DFT results

1. SrBeAsH (space group P3m1): r²SCAN+D3(BJ)-ATM mean electronic dielectric constant ε_∞ 7.749, static refractive index n(0) averaged over directions 2.784
2. monoclinic CsRbHfBr4I2 (space group No. 8): DFT (r2SCAN) mean electronic dielectric constant ε_∞ 3.326, static refractive index n(0) averaged over directions 1.824
3. triclinic GaB4As3PSb (space group No. 1): DFT (r2SCAN) mean electronic dielectric constant ε_∞ 10.53, static refractive index n(0) averaged over directions 3.245
4. cubic KTO: DFT (r2SCAN) mean electronic dielectric constant ε_∞ 4.909, static refractive index n(0) averaged over directions 2.216, extraordinary minus ordinary refractive index 0.000 [lab value: electronic permittivity 4.592, refractive index 2.24 (cubic perovskite, at 633 nm, 298 K)]
5. orthorhombic BeZnS2 (space group No. 31): SG4 mean electronic dielectric constant ε_∞ 5.781, static refractive index n(0) averaged over directions 2.404
6. cubic strontium aluminum niobate (space group No. 225), +4.5% strain applied along the [111] axis: DFT (PBEsol) mean electronic dielectric constant ε_∞ 4.658, static refractive index n(0) averaged over directions 2.158, extraordinary minus ordinary refractive index 0.031
7. trigonal Hg3Al3S3IBr2 (space group No. 157): SOGGA (remark: doubtful) mean electronic dielectric constant ε_∞ 9.464, static refractive index n(0) averaged over directions 3.076
8. monoclinic BaSrCa3Te5 (space group No. 8): DFT (PBEsol) mean electronic dielectric constant ε_∞ 6.681, static refractive index n(0) averaged over directions 2.585
9. orthorhombic CsRbLi2I4 (space group No. 44): DFT (r2SCAN) mean electronic dielectric constant ε_∞ 2.918, static refractive index n(0) averaged over directions 1.708
10. rhombohedral LiLuSiCO6 (space group No. 146): DFT (PBEsol) mean electronic dielectric constant ε_∞ 3.211, static refractive index n(0) averaged over directions 1.792, extraordinary minus ordinary refractive index -0.151
11. orthorhombic RaMg2TeS2 (space group No. 71): DFT (PBEsol) (remark: doubtful) mean electronic dielectric constant ε_∞ 5.965, static refractive index n(0) averaged over directions 2.442
12. rhombohedral RbCd2BO3BrCl (space group No. 146): GAM mean electronic dielectric constant ε_∞ 2.552, static refractive index n(0) averaged over directions 1.597, extraordinary minus ordinary refractive index 0.014